Computed values

Formula  Symmetry  System  Functional  Remark  Electron mobility averaged over all directions at 300 K [cm² V⁻¹ s⁻¹]  Average electron mobility μe parallel to the strain plane at 300 K [cm² V⁻¹ s⁻¹]  Electron mobility perpendicular to the strained plane at 300 K [cm² V⁻¹ s⁻¹]  Directionally averaged hole mobility at 300 K [cm² V⁻¹ s⁻¹]  ⟨μh⟩ in the strained plane (300 K) [cm² V⁻¹ s⁻¹]  Mobility of holes along the normal to the strained plane at T = 300 K [cm² V⁻¹ s⁻¹]
B2NP  P-4m2  -3% biaxial strain in the (110) plane  PBEsol on HSE06 bands + spin-orbit coupling  doubtful: the k-mesh, or the interpolation on it, may be too coarse  553.7  446.3  768.5  782.7  638.7  1071